Computed values

Hf<sub>0.25</sub>Zr<sub>0.75</sub>O<sub>2</sub> (polar orthorhombic Pca2₁) doped with Mg on 3.12% of the cation sublattice and charge-balanced by vacancies on 1.56% of O sites, zero external stress, one special quasi-random Zr<sub>24</sub>Hf<sub>7</sub>MgO<sub>63</sub> cell, domain-wall-free switching with interchange of the spacer and polar layers
functional: PBEsol
remark: not checked against measurements
activation barrier for ferroelectric switching: 46.1 meV per formula unit
energy of the switched state referenced to the as-built state, dopants staying on the same sites: 18.7 meV per formula unit
spontaneous polarization P<sub>s</sub> (half the switched charge along c): 50.5 μC/cm²

(Ga, La)-codoped w-AlN with Ga on 16.7% and La on 16.7% of cation sites, stress-free, one Al<sub>32</sub>Ga<sub>8</sub>La<sub>8</sub>N<sub>48</sub> SQS, homogeneous ferroelectric reversal along the path through the layered-hexagonal nonpolar reference
functional: HSE06 on r2SCAN+rVV10 geometries
remark: not checked against measurements
activation barrier for ferroelectric switching: 339.5 meV per formula unit

wurtzite AlN alloyed with Fe at 4.17% of the cation sites, fully relaxed, one Al<sub>46</sub>Fe<sub>2</sub>N<sub>48</sub> SQS, lowest unconstrained polarization switching pathway found for 48 f.u.
functional: HSE06 on r2SCAN+rVV10 geometries
remark: not checked against measurements
activation barrier for ferroelectric switching: 89.8 meV per formula unit

(Ca, Ti)-codoped w-AlN with Ca on 8.33% and Ti on 8.33% of cation sites, biaxially strained (0%) (0001) film, single Al<sub>40</sub>Ca<sub>4</sub>Ti<sub>4</sub>N<sub>48</sub> SQS, coherent polarization reversal through the layered hexagonal phase
functional: LDA
remark: not checked against measurements
activation barrier for ferroelectric switching: 323.7 meV per formula unit
energy of the switched state referenced to the as-built state, dopants staying on the same sites: 14.3 meV per formula unit
spontaneous polarization P<sub>s</sub> (half the switched charge along c): 127.3 μC/cm²

wurtzite ZnO with Al on 8.33% of the cation sites and compensating vacancies on 4.17% of the cation sites, stress-free, one quasi-random Zn42Al4O48 cell, uniform polarization reversal through the layered hexagonal structure
functional: LDA
remark: not checked against measurements
activation barrier for ferroelectric switching: 90.5 meV per formula unit
energy of the switched state referenced to the as-built state, dopants staying on the same sites: 0.1 meV per formula unit

Si-doped wurtzite AlN with Si on 6.25% of cation sites and charge-compensating vacancies on 2.08% of cation sites, biaxially strained (-2%) (0001) film, single Al<sub>44</sub>Si<sub>3</sub>N<sub>48</sub> SQS, coherent polarization reversal through the layered hexagonal phase
functional: r2SCAN
remark: not checked against measurements
activation barrier for ferroelectric switching: 558.8 meV per formula unit
energy of the switched state referenced to the as-built state, dopants staying on the same sites: -0.3 meV per formula unit
spontaneous polarization P<sub>s</sub> (half the switched charge along c): 146.0 μC/cm²

ZnO:Se (wurtzite, 8.33% of anion sites substituted), zero stress, Zn<sub>48</sub>O<sub>44</sub>Se<sub>4</sub> supercell, homogeneous polarization switching via the layered hexagonal phase
functional: PBEsol
remark: not checked against measurements
activation barrier for ferroelectric switching: 175.4 meV per formula unit
energy of the switched state referenced to the as-built state, dopants staying on the same sites: 0.0 meV per formula unit
spontaneous polarization P<sub>s</sub> (half the switched charge along c): 81.7 μC/cm²

oxygen-deficient ferroelectric o-phase Hf<sub>0.75</sub>Zr<sub>0.25</sub>O<sub>2</sub> (Pca2_1), uncompensated, O-site vacancy fraction 6.25%, zero stress, single Hf<sub>24</sub>Zr<sub>8</sub>O<sub>60</sub> SQS, homogeneous polarization switching via Pbcm, O ions crossing the cation planes
functional: HSE06 on r2SCAN+rVV10 geometries
remark: not checked against measurements
activation barrier for ferroelectric switching: 154.2 meV per formula unit

wurtzite AlN with substitutional Mg on 12.5% of cations, charge-compensated by N vacancies on 4.17% of the N sublattice, stress-free, one Al<sub>42</sub>Mg<sub>6</sub>N<sub>46</sub> SQS, homogeneous ferroelectric reversal along the path through the layered-hexagonal nonpolar reference
functional: PBEsol
remark: not checked against measurements
activation barrier for ferroelectric switching: 125.0 meV per formula unit
energy of the switched state referenced to the as-built state, dopants staying on the same sites: 11.4 meV per formula unit

polar orthorhombic (Pca21) Hf0.5Zr0.5O2 with Tm on 6.25% of the cation sites and compensating vacancies on 1.56% of the O sites, stress-free, one quasi-random Hf15Zr15Tm2O63 cell, uniform polarization reversal with oxygen crossing the cation planes, through Pbcm
functional: HSE06 on r2SCAN+rVV10 geometries
remark: not checked against measurements
activation barrier for ferroelectric switching: 178.7 meV per formula unit

polar o-ZrO<sub>2</sub> co-doped on the cation sublattice with La (9.38%) and V (9.38%), fully relaxed, one Zr<sub>26</sub>La<sub>3</sub>V<sub>3</sub>O<sub>64</sub> SQS, lowest unconstrained polarization switching pathway found for 32 f.u.
functional: r2SCAN
remark: not checked against measurements; the polar phase is strongly distorted
activation barrier for ferroelectric switching: 22.3 meV per formula unit

wurtzite AlN:Mg,Zr (25 cation% Mg, 25 cation% Zr, dopants filling adjacent basal cation planes sequentially), zero stress, Al<sub>24</sub>Mg<sub>12</sub>Zr<sub>12</sub>N<sub>48</sub> supercell, homogeneous polarization switching via the layered hexagonal phase
functional: r2SCAN+rVV10
remark: not checked against measurements
activation barrier for ferroelectric switching: 54.8 meV per formula unit
energy of the switched state referenced to the as-built state, dopants staying on the same sites: 0.0 meV per formula unit
spontaneous polarization P<sub>s</sub> (half the switched charge along c): 117.1 μC/cm²

polar orthorhombic (Pca21) Hf<sub>0.5</sub>Zr<sub>0.5</sub>O<sub>2</sub> with Ce on 12.5% of the cation sites, (001) film biaxially strained by +2%, one Hf<sub>14</sub>Zr<sub>14</sub>Ce<sub>4</sub>O<sub>64</sub> SQS, P reversal in 32 f.u., lowest path found, path unconstrained
functional: LDA
remark: not checked against measurements; the path passes a structure below both polar states
activation barrier for ferroelectric switching: 18.1 meV per formula unit

(Mg, Hf)-codoped w-Al<sub>0.75</sub>Sc<sub>0.25</sub>N with Mg on 8.33% and Hf on 8.33% of cation sites, fully relaxed, one Al<sub>28</sub>Sc<sub>12</sub>Hf<sub>4</sub>Mg<sub>4</sub>N<sub>48</sub> SQS, lowest unconstrained polarization switching pathway found for 48 f.u.
functional: r2SCAN+rVV10
remark: not checked against measurements
activation barrier for ferroelectric switching: 45.0 meV per formula unit

polar orthorhombic (Pca21) HfO2 with Ca on 6.25% of the cation sites and compensating vacancies on 3.12% of the O sites, (001) film at 0% biaxial strain, one quasi-random Hf30Ca2O62 cell, lowest unconstrained path found for polarization reversal in 32 formula units
functional: HSE06 on r2SCAN+rVV10 geometries
remark: not checked against measurements; the path passes a structure below both polar states
activation barrier for ferroelectric switching: 31.7 meV per formula unit

(Be, Zr)-codoped w-AlN with Be on 16.7% and Zr on 16.7% of cation sites, fully relaxed, one Al<sub>32</sub>Be<sub>8</sub>Zr<sub>8</sub>N<sub>48</sub> SQS, lowest unconstrained polarization switching pathway found for 48 f.u.
functional: r2SCAN
remark: not checked against measurements
activation barrier for ferroelectric switching: 38.4 meV per formula unit